First-principles data

| Crystal | Case | Theory | Remark | CBM depth below vacuum [eV] |
|---|---|---|---|---|
| MoSSe | sheet, +1.6% uniaxial strain in its plane, at right angles to a shortest lattice vector | LDA | doubtful | 4.57 |